DFT results

| crystal | space group | case | method | remark | result |
|---|---|---|---|---|---|
| ZrVMo | Imma | - | BEEF-vdW | - | D(E) averaged from about 0.2 eV below to about 0.2 eV above E_F 1.141 states/eV per atom |
| Ni5ZnAl2 | Cmmm | - | DFT (LDA) | - | D(E) averaged from about 0.2 eV below to about 0.2 eV above E_F 0.293 states/eV per atom |
| CaPd2Ag4 | I4/mmm, No. 139 | - | SOGGA | - | C33 202.2 GPa; C44 29.56 GPa; Poisson's ratio (Hill) 0.358; longitudinal sound velocity v_l (polycrystalline) 4.172 km s⁻¹; transverse elastic wave velocity in the polycrystal 1.962 km s⁻¹; Debye temperature (elastic) 252.2 K |
| In4Sb3P | Cm, No. 8 | - | DFT-PBEsol | - | bulk modulus 46 GPa |
| Sc2InAl2N5 | C2/m | -1% biaxial strain in the (001) plane | PET-OMat-S (machine-learned potential) | - | E(ε) − E(0) 2.666 meV per atom; average in-plane stress (σ_xx + σ_yy)/2 (tensile > 0) -4.100 GPa |
| AlB2N3 | P6_3mc, No. 186 | -0.5% equibiaxial strain in (0001) | DFT (r2SCAN) | - | lattice constant a 2.735 Å; c-axis length 13.61 Å; D_calc 3.415 g cm⁻³; mean NN distance 1.596 Å; shortest B–neighbor distance in the first coordination shell 1.522 Å; maximum first-shell B–neighbour separation r_max 1.669 Å |
| Mg2ZnC3N6 | C2/m, No. 12 | - | DFT-PBEsol | doubtful: it relaxed to a cell whose proportions differ from the given one's by over 8% | volume per atom 10.7 A^3/atom |
| MoPbO2 | C2/m, No. 12 | - | hybrid DFT (HSE06) | - | net magnetic moment μ 0.00 μB per atom |